PBEsol0 gives monoclinic Ba3 Sn2 Sr3 Te8 (space group #6) (remark: doubtful: it includes the strain energy of another functional's geometry) a formation energy referenced to the Pmm2 phases of Ba3SnTe4 and Sr3SnTe4 of 14.35 meV/atom.

HSE06 predicts that orthorhombic Ba2 Sn1 Sr1 Te4 (space group #38) has a formation energy referenced to the Pmm2 phases of Ba3SnTe4 and Sr3SnTe4 of 11.36 meV/atom.